Calculations on a neutral missing As atom (site 1 of 2) in Y4As3Te (P63/mmc) (supercell size: 48 atoms, reference: pure elements) with r2SCAN-L (remark: doubtful: it includes the strain energy of another functional's geometry) yield a defect formation energy of 4.03 eV.
With HSE06, we obtain for the (110) surface of MgHfZn2 (Fm-3m) (6.9 Å film) (remark: doubtful: it includes the strain energy of another functional's geometry) a surface energy of 1.34 J/m².
With r2SCAN, we obtain for the (001) surface of FePd3Au (C2/c) (4.5 Å film) a density of states within about 0.2 eV of the Fermi level of 0.618 states/eV per atom, a spin polarisation near the Fermi level of -53.62 % and a largest spin moment on one atom of 3.611 μB.
With HISS+SOC, we obtain for a (100)-oriented MgCd2Zn2S5 surface (Imm2) (d_slab = 7.9 Å) a calculated smallest direct gap of 3.483 eV.
Calculations on a neutral Se-on-S antisite defect (site 2 of 4) in Zn4S2SeTe (P3m1) (supercell size: 48 atoms, reference: pure elements) with HSE06 (remark: doubtful: it includes the strain energy of another functional's geometry) yield a defect formation energy of 0.10 eV.
With PBEsol+D3(BJ), we obtain for Zn at the Al position (8-fold site) in BaGa4Al3 (P4/mmm) (16.7% Zn-doped) (remark: doubtful: the k-mesh, or the interpolation on it, may be too coarse) a density of states within about 0.4 eV of the Fermi level of 0.243 states/eV per atom.
Calculations on PtSi3As2 (P1) with DD-r2SCANH yield a calculated widest gap near the Fermi level of 0.711 eV and a calculated gap between filled and empty levels of 0.711 eV.
With PBEsol, we obtain for a (100)-oriented La2RuZn4 surface (P4/nmm) (d_slab = 10.6 Å) a density of states within about 0.2 eV of the Fermi level of 0.560 states/eV per atom.